Simulation summary

Within r2SCAN+rVV10, the 197Au Mössbauer spectrum of Ba6Au2AsI3 [C2/m] is found to have a quadrupole splitting (Au) of 3.01 mm/s, a field gradient Vzz (Au) of 28.2 ×10²¹ V/m² and a field gradient's asymmetry (Au) of 0.18.

Within GW (G0W0@r2SCAN), BaSrAg2P2 [P-3m1] is found to have a theoretical band gap of 0.9 eV.

MnAu3Zn4 [I4/mmm, no. 139] was studied in r2SCAN + spin-orbit coupling, where its orbital moments (spins along c, Mn) equals 0.023 μB and its orbital moments (spins along a, Mn) equals -0.002 μB.

Ag2Cr2SiS6 [C2/m, no. 12] was studied in r2SCAN + spin-orbit coupling, where its magnetic anisotropy constant equals 0.014 MJ/m³ and its magnetic anisotropy energy equals 0.0098 meV per magnetic atom.

Within r2SCAN, MgSO4·H2O [C2/c] is found to have a rms displacement at 298 K (S, a) of 0.071 Å, a rms displacement at 298 K (S, b) of 0.077 Å, a rms displacement at 298 K (S, c) of 0.079 Å, a rms displacement at 298 K (O, a) of 0.093 Å, a rms displacement at 298 K (O, b) of 0.107 Å and a rms displacement at 298 K (O, c) of 0.108 Å.

A Ba interstitial in rhombohedral barium metatitanate was studied in r2SCAN with HSE06 band edges, where its transition level above valence band (+2/+1) equals 3.55 eV and its transition level below conduction band (+2/+1) equals 0.42 eV.

YMo2Fe10 [Immm] was studied in r2SCAN + spin-orbit coupling, where its magnetic anisotropy constant equals 0.014 MJ/m³ and its magnetic anisotropy energy equals 0.0015 meV per magnetic atom.

Within r2SCAN+U+rVV10 shifted to the HSE06 gap, K2Fe2Cl7 [C2/m] is found to have a refractive index at 589 nm of 1.15.

Within r2SCAN+rVV10, Sr5P3 [P6_3/mcm, no. 193] is found to have a net moment of 0.0 μB per atom.

Conduction electrons in Y2WO6 (yttrium oxytungstate) [P2_12_12_1, no. 19] was studied in HSE06, where its Seebeck coefficient at 300 K (doping 1e+18 per cm³) equals -635 μV/K, its Seebeck coefficient at 300 K (doping 1e+19 per cm³) equals -437 μV/K, its Seebeck coefficient at 300 K (doping 1e+20 per cm³) equals -238 μV/K and its Seebeck coefficient at 300 K (doping 1e+21 per cm³) equals -52 μV/K.

Within r2SCAN, Au-197 Mossbauer data on ZrPd3Au2 [Cmmm, no. 65] is found to have a quadrupole splitting (Au) of -1.12 mm/s, a field gradient Vzz (Au) of -10.6 ×10²¹ V/m² and a field gradient's asymmetry (Au) of 0.01.

BaAl2Sb2O7 [R32, no. 155] was studied in r2SCAN, where its rms displacement at 298 K (O, c) equals 0.125 Å and its rms displacement at 298 K (O, perpendicular to c) equals 0.118 Å.

Within r2SCAN, LaPtGa3 [I-4m2, no. 119] is found to have a field gradient Vzz (Pt) of -12.6 ×10²¹ V/m² and a field gradient's asymmetry (Pt) of 0.00.

Within r2SCAN, Ba2RuIr3O12 [Cm, no. 8] is found to have a field gradient's asymmetry (Ru) of 0.08.

MgSnAsP [Cc, no. 9] was studied in r2SCAN+rVV10, where its rms displacement along one axis at 298 K (Mg) equals 0.117 Å, its rms displacement along one axis at 298 K (Sn) equals 0.100 Å, its rms displacement along one axis at 298 K (As) equals 0.103 Å and its rms displacement along one axis at 298 K (P) equals 0.102 Å.

Within r2SCAN + spin-orbit coupling, V2RhIr [P4/mmm, no. 123] is found to have a magnetic anisotropy constant of 0.24 MJ/m³ and a magnetic anisotropy energy of 0.040 meV per magnetic atom.

Electrons in Ca3Al2Si2 [Immm] was studied in r2SCAN + spin-orbit coupling (remark: The undoped crystal's own electrons and holes change the coefficient by 10 μV/K or more up to 10²¹ per cm³ at 300 K, up to 10²¹ at 600 K and up to 10²¹ at 900 K, and the second set's often at heavier doping and lower temperature too. Those values, of which some even have their sign reversed, hang on the overlap, and on giving electrons and holes the same relaxation time. r2SCAN can close a real gap. HSE06 gives these bands no gap), where its highest power factor over relaxation time (600 K) equals 0.042 ×10¹⁰ W/(m K² s).

Within HSE06, antisite Sb on the Al sublattice in Ga2AlSb3 [I-4m2, no. 119] is found to have a transition level above valence band (+2/+1) of 0.43 eV, a transition level below conduction band (+2/+1) of 0.75 eV, a transition level above valence band (+1/0) of 0.87 eV and a transition level below conduction band (+1/0) of 0.31 eV.

Within MS2, alpha-Li2IrO3 [C2/m] is found to have a volume of 9 Å³ per atom.

Rb4AgZn3F12 [Im-3m, no. 229] was studied in HSE06, where its theoretical band gap equals 1.2 eV.

Within r2SCAN, Y2AuSi [P2_1/m, no. 11] is found to have a field gradient Vzz (Au) of 19.2 ×10²¹ V/m², a field gradient's asymmetry (Au) of 0.64, a quadrupole coupling size (Au) of 254 MHz and a highest NQR line (Au) of 135 MHz.

ThPt2B2C [I4/mmm, no. 139] was studied in r2SCAN, where its field gradient Vzz (C) equals -2.41 ×10²¹ V/m².

Li5MnI8 [Cmmm] was studied in r2SCAN, where its Curie temperature equals 27 K, its mean field temperature equals 36 K, its Curie Weiss temperature equals 36 K and its magnon bandwidth equals 8.3 meV.

Valence-band holes in CuAs3O8 [C2/m, no. 12] was studied in HSE06 + spin-orbit coupling (remark: The holes are so heavy that they may hop rather than move in bands, which the calculation assumes), where its Seebeck coefficient at 300 K (doping 1e+18 per cm³) equals 777 μV/K, its Seebeck coefficient at 300 K (doping 1e+19 per cm³) equals 578 μV/K, its Seebeck coefficient at 300 K (doping 1e+20 per cm³) equals 380 μV/K and its Seebeck coefficient at 300 K (doping 1e+21 per cm³) equals 181 μV/K.

A Zn interstitial in ZnSnF6 (zinc hexafluorostannate) [R-3, no. 148] (in the growth that favours it most) was studied in r2SCAN with HSE06 band edges (remark: further charges may be stable), where its formation energy with Fermi level in mid gap equals -1.07 eV.

CuAlSe2 (copper aluminum selenide) [R3m, no. 160] was studied in r2SCAN, where its rms displacement along one axis at 0 K (Cu) equals 0.059 Å, its rms displacement along one axis at 0 K (Al) equals 0.055 Å and its rms displacement along one axis at 0 K (Se) equals 0.044 Å.

A N interstitial in BaZrN2 [P4/nmm, no. 129] was studied in r2SCAN with HSE06 band edges (remark: further charges may be stable), where its unpaired electrons (charge +3) equals 0.00.

BaCaP4O12 [P21/c] (at 300 K) was studied in r2SCAN, where its four phonon percent of heat carrying phonons scattering equals 10 and its tunnelling percent of conductivity equals 33.

Within r2SCAN+U, LiFeP2O7 (lithium iron(III) diphosphate) [P2_1, no. 4] is found to have a rms displacement at 298 K (P, a) of 0.068 Å, a rms displacement at 298 K (P, b) of 0.071 Å, a rms displacement at 298 K (P, c) of 0.069 Å, a rms displacement at 298 K (O, a) of 0.094 Å, a rms displacement at 298 K (O, b) of 0.090 Å and a rms displacement at 298 K (O, c) of 0.097 Å.

Within r2SCAN, BaBiF6 [P4_2/mcm, no. 132] is found to have a mean electron mass of 26.00 electron masses.

I41md TaP(001) on Fm-3m LaBi(100) was studied in r2SCAN+rVV10 (remark: the work of separation and contact potential missed their lab checks), where its work of separation equals 1.23 J/m² and its contact potential equals 0.63 eV.

RbSrHgBr5 [C2/c] was studied in r2SCAN+rVV10, where its field gradient Vzz (Hg) equals -10.1 ×10²¹ V/m², its field gradient's asymmetry (Hg) equals 0.36, its quadrupole coupling size (Hg) equals 94.3 MHz and its highest NQR line (Hg) equals 48.2 MHz.